crystal & symmetry & case & functional & remark & result \\
\hline
orthorhombic SrCuO2 & - & - & r2SCAN+D3(BJ)-ATM & - & average DOS within approximately ±0.4 eV of the Fermi level 0.173 states/eV per atom \\
YMnVSi2 & I-4m2 & - & DFT (PBEsol) & doubtful & single-crystal elastic constant C13 97.42 GPa; single-crystal elastic constant C33 260.8 GPa; single-crystal elastic constant C44 48.52 GPa; maximum site-projected spin moment 1.531 μ_B; isotropic Poisson ratio (VRH) 0.359 \\
Mg4IrRh3 & R-3m & (10-10) surface, 5.0 Å film & HSE06 hybrid DFT & - & calculated bandgap 0.00 eV \\
Sn2Se3 (tin sesquiselenide) & R-3c & (0001) facet, film 6.5 angstroms in thickness & HSEsol & doubtful: this k-mesh is coarse for a metal & ionization energy 5.40 eV \\
MgLa2Zn3Ga4 & C222 & tin at the gallium position (site 2 of 3), 1 out of 12 & r2SCAN+SOC & doubtful: it includes the strain energy of another functional's geometry & substitution energy E_sub 0.25 eV \\
RbAg3Se2 & C2/m & neutral silver antisite on the selenium site (site 1 of 2), vs. pure elements, 36 atoms/cell & r2SCAN meta-GGA & - & defect formation energy 2.44 eV \\
tetragonal CsAgCl2 (100) surface & - & film 12.4 angstroms in thickness & r2SCAN+D4 & doubtful: it includes the strain energy of another functional's geometry & surface formation energy 0.26 J/m^2 \\
In2Ga2P3As & P1 & neutral Ga vacancy (site 4 of 4), 32-atom cell & DFT (PBEsol) & doubtful: the moment doesn't fit the electron count, so bands are partly filled on this k-mesh & cell spin magnetic moment 0.893 μ_B; maximum site-projected spin moment 0.268 μ_B \\
HfPtNiZn & F-43m & titanium at the hafnium position, 25% Ti doping & HSE06 hybrid DFT & - & average DOS within approximately ±0.4 eV of the Fermi level 0.461 states/eV per atom \\
Ge5S2Se2Te & Cm & neutral Se vacancy (site 2 of 2), 30-atom cell, from the pure elements & PET-MAD-S 1.6 (machine-learned potential) & doubtful: it relaxed to a cell whose proportions differ from the given one's by over 8% & defect formation energy 1.73 eV \\
Pb6S4SeTe & Cm & bromine at the sulfur position (site 4 of 4), 1 out of 12 & mBEEF & doubtful: it includes the strain energy of another functional's geometry & substitution energy E_sub 0.03 eV \\
YLuO3 & R-3 & - & DFT (PBEsol) & - & atomic volume 13.8 Å3/atom \\
orthorhombic gersdorffite (nickel arsenide sulfide) & - & (010) facet, film 11.2 angstroms in thickness & MACE-MPA-0 (machine-learned potential) & - & surface formation energy 0.67 J/m^2 \\
Al5P3AsSb & R3m & germanium at the phosphorus position (site 2 of 3), 1 out of 12 & r2SCAN meta-GGA & - & cell length a 3.988 Å; c 49.54 Å; ⟨d_NN⟩ (dopant site, 4-fold coordination) 2.424 Å; volume change per atom 0.492 % \\
Ti4CO (110) surface & I41md & film 9.9 angstroms in thickness & r2SCAN+D3(BJ) & - & average DOS within approximately ±0.2 eV of the Fermi level 0.950 states/eV per atom \\
SrCuCrAs2 (100) surface & I-4m2 & film 8.0 angstroms in thickness & MACE-MPA-0 (machine-learned potential) & - & surface formation energy 0.73 J/m^2 \\
MnAu2Ag & I-4m2 & - & DFT-LDA & doubtful: it includes the strain energy of another functional's geometry & formation energy from the elements 0.14 eV per atom \\
monoclinic AlNbO4 & C2/m & (001) surface, 12.3 Å film & r2SCAN meta-GGA & - & average nearest-neighbor distance 1.859 Å; vertical distance between the film's topmost and bottommost nuclei 10.78 Å; shortest interatomic distance 1.788 Å \\
Na8SbSe7 & Cm & intermediate pair & r2SCAN meta-GGA & doubtful & energy of the pair relative to the two isolated defects -0.702 eV \\
Ba2TiNbO6 & Fm-3m & neutral missing niobium atom, supercell size: 40 atoms & HSE06 hybrid DFT & - & average DOS within approximately ±0.4 eV of the Fermi level 0.158 states/eV per atom \\
HgSnBi2 & R-3m & - & r2SCAN meta-GGA & - & formation energy from the elements 0.13 eV per atom \\
WTi2C2Si & P63/mmc & tin at the silicon position, 1 out of 8 & OFR2 & - & average DOS within approximately ±0.4 eV of the Fermi level 0.477 states/eV per atom \\
Hf6Zr2N & Fm-3m & (111) surface, 20.6 Å film & r2SCAN meta-GGA & - & workfunction 4.52 eV \\
BiFeO3 (bismuth iron oxide) & R-3c & - & DFT (PBEsol) & doubtful & formation energy from the elements -1.25 eV per atom \\